r2SCAN + dilute-defect thermodynamics gives zirconium monosilicide (Cmcm, orthorhombic) (0.2 at.% Zr-rich) (remark: this method missed its lab check on diffusion in compounds; a lower path may exist) an effective Arrhenius activation energy at 300 °C for interstitial diffusion of Zr along [010], defect formation included of 7.83 eV.